Simulation summary

We ran HSE06 on Sc₂GeSiO₇ (Cm, monoclinic) and found that its calculated band-gap energy is 6.37 eV. We ran AM05 on lanthanum aluminium oxide (P-3m1, trigonal) and found that its calculated band-gap energy is 2.06 eV. Experiment gives LaAlO3 (perovskite) a band gap of 5.6 eV (d-state bandgap). When 2H-SiC (P63mc) (+1.2% biaxial strain in the (10-10) plane) is calculated with GW (G0W0 from PBE), the calculated band-gap energy is 3.03 eV. Experimentally, unstrained SiC (2H, P63mc) has a band gap of 3.3 eV. We ran HSE06@PBE on HfSi₃O₈ (C2/m, monoclinic) ([010], [100] shear strain component = +2.25%) and found that its calculated band-gap energy is 5.51 eV.